Computed values

Al1 Ga2 In3 Sb6 (P1) / PET-OMAD-S (machine-learned potential) / longitudinal wave velocity of the polycrystalline aggregate 3.653 km/s / transverse wave speed c_T in a polycrystalline solid 1.968 km/s / elastic-constant Debye temperature T_D 207.1 K